We ran DFT-LDA on NbGaP (space group P-62m) (remark: doubtful: it includes the strain energy of another functional's geometry) and found that its ΔHf is -0.38 eV/atom.
We ran r²SCAN+rVV10 on SnTeO4 (space group Pnma, no. 62) and found that its reciprocal of the direction-averaged inverse hole effective mass is 1.778 m_0.
We ran DFT (PBE) on PbGe2SnTe5 (space group P3m1, no. 156) (P3m1 order with 30% unlike pairs) and found that its electronic DOS in a window of about ±0.4 eV centered on the Fermi energy is 0.492 states/eV per atom.
We ran DFT (PBEsol) on NiCoSi4 (space group R-3m, no. 166) (+1% uniaxial strain along [1-100], other dimensions held) and found that its electronic DOS in a window of about ±0.4 eV centered on the Fermi energy is 0.209 states/eV per atom, its total energy per atom referenced to zero strain is 1.139 meV/atom and its uniaxial tensile stress (negative in compression) is 2.977 GPa.
When Al3P2As (space group I-4m2) is calculated with DFT-LDA, the static dielectric constant κ is 10.8.
When CsCl-type MgLa (+1% biaxial strain in the (110) plane) is calculated with DFT (PBE), the calculated density is 4.280 g/cm3, the mean nearest-neighbor separation is 3.435 Å, the shortest Mg–neighbor distance in the first coordination shell is 3.435 Å, the longest Mg bond length in the first coordination shell is 3.468 Å and the strain component in the direction normal to (110) is -0.443 %.
We ran GFN1-xTB (tight binding) on BN (space group P-6m2) (remark: doubtful) and found that its reciprocal of the direction-averaged inverse hole effective mass is 1.855 m_0.
When Ti2LuCsO6 (space group P4/mmm, no. 123) is calculated with MACE-MPA-0 (machine-learned potential), the elastic modulus C44 is 20.01 GPa.
When Sn3GeSi2N8 (space group Pm, no. 6) (+1.5% biaxial strain in the (100) plane, other dimensions held) is calculated with PBE0@PBE, the calculated direct band gap is 3.122 eV.
We ran GW (G0W0 from PBE) on AlB2N3 (space group Cm) (+2.4% biaxial strain in the (001) plane) and found that its calculated direct band gap is 4.611 eV.
We ran DFT (PBE) on vanadium disulfide (space group Pa-3, no. 205) (+2% biaxial strain in the (001) plane) and found that its net magnetization is 0.48 μB per atom.
We ran DFT (PBEsol) on magnesium orthosilicate (space group P-3m1, no. 164) (started as P-3m1) and found that its ΔHf is -2.87 eV/atom. Experimentally, Mg2SiO4 (Pnma) has a formation enthalpy of -2174 kJ/mol (298 K).
We ran DFT (PBEsol) on In2PSb (space group R3m, no. 160) and found that its calculated density is 5.319 g/cm3, its mean nearest-neighbor separation is 2.619 Å, its a-axis length is 4.378 Å, its c is 21.57 Å and its avg. NN distance at the P site (4 neighbors) is 2.611 Å.
We ran RPBE on Zr2LaRbO6 (space group P4/mmm, no. 123) and found that its ΔHf is -3.20 eV/atom.
We ran PBE+D3(BJ) on Sc4Se3Te3 (space group Pm) and found that its calculated density is 5.766 g/cm3, its mean nearest-neighbor separation is 2.794 Å, its a-axis length is 10.89 Å, its lattice constant b is 3.841 Å, its c is 11.01 Å and its conventional-cell β is 90.36 °.
We ran DFT (PBEsol) on Bi4PO4I (space group C2/m) (+1% biaxial strain in the (010) plane) and found that its total energy per atom referenced to zero strain is 1.113 meV/atom and its ⟨σ∥⟩ (tension positive) is 1.004 GPa.